1. ThAsO₄Cl (space group C2/m): DFT (r2SCAN) formation enthalpy -2.53 eV per atom
2. Li₂CsSbS₄ (space group I-42m): r²SCAN+rVV10 density ρ 3.13 g/cm3, E_hull (compound itself excluded from the hull) 45 meV atom⁻¹, E_coh 3.38 eV per atom
3. AlLiSi₂O₆ (space group C222): r²SCAN+D4 calculated band gap Eg 5.67 eV
4. ThPtAl (space group Pnma): DFT (r2SCAN) volume 21.4 Å³/atom
5. MgH(BH4) (space group Pbcm): DFT (r2SCAN) magnetic moment 0.00 μB/atom
6. PuRb₂Cl₆ (space group P6₃mc): r²SCAN+rVV10 (remark: the magnetic order is undecided) magnetic moment 0.44 μB/atom
7. MnFe3 (space group P4/mmm): DFT (r2SCAN) volume 12.2 Å³/atom
8. ZnV₂B₂ (space group P-6m2): DFT-PBE magnetic moment 0.00 μB/atom
9. C₂HO₂NS₂ (space group P2₁/c): r²SCAN+D4 calculated Eg (direct) 3.31 eV
10. ordered Ba₀.₅Sr₀.₅I₂ (space group P2₁/m): HSEsol calculated band gap Eg 4.56 eV
11. zinc metaphosphate (space group P1): DD-r²SCANH with spin-orbit coupling offset of the lowest direct gap above the band gap computed with DD-r²SCANH 0.00 eV
12. Au₃Pt₁₁La₄ (space group R-3m): DFT (r2SCAN) calculated band gap Eg 0.00 eV
13. Li4BeP2 (space group P-4m2): LAK magnetic moment 0.00 μB/atom
14. Na3Mn4Pd8O24 (space group C2/m): r²SCAN+U (remark: the magnetic order is undecided) maximum atomic magnetic moment μ_max 3.42 μB, magnetization 0.33 T, FM stabilisation energy against the most favourable competing order 0.0 meV per magnetic atom
15. K2CuMnF6 (space group P4/mbm): r²SCAN+U formation enthalpy -2.73 eV per atom
16. KGeOsO₅ (space group C2/c): DFT (r2SCAN) maximum atomic magnetic moment μ_max 1.35 μB, magnetization 0.33 T